Computed values

With diffusion Monte Carlo on cohesion (with LDA's fixed nodes), we obtain for ScAlO3 perovskite [Pnma] an atomisation energy per atom calculated with diffusion QMC of 6.74 eV/atom.
With r²SCAN, we obtain for pyrite-type palladium diantimonide a ρ of 8.36 g/cc, a cohesive energy (E_coh) of 3.39 eV/atom and a D(EF) of 0.301 per eV per atom. Measurements on PdSb2 (Pa-3) find a density of 8.625 g/cm³ (pyrite, 298 K).
With PBE, we obtain for ScAsO4 [P21/c] an E_form of -2.12 eV/atom.
Calculations on Mn3O2F2 [P-4m2, #115] with r²SCAN+U yield a ρ of 4.22 g/cc.